[PBEsol] ilmenite VCoO₃ in No. 148: total magnetic moment per atom = 0.40 μB per atom
[PBEsol] silver manganese indium sulfide AgMnInS₃ in No. 1: total magnetic moment per atom = 0.00 μB per atom
[HLE17] Ta₂Mn₂Ir₃Rh intermetallic in No. 69: total magnetic moment per atom = 0.95 μB per atom
[MS-PBEl] YMnPb intermetallic in No. 194, keeping the ScMnPb lattice: total magnetic moment per atom = 1.08 μB per atom